{"formula": "CaLa2Th(BO3)4", "sg": "P-1", "case": "(010) surface", "xc": "r2SCAN", "surface energy per unit area [J/m²]": 0.88}
{"formula": "Fe7Co2 (11-20) surface", "sg": "P-3m1", "xc": "r2SCAN", "surface energy per unit area [J/m²]": 2.60}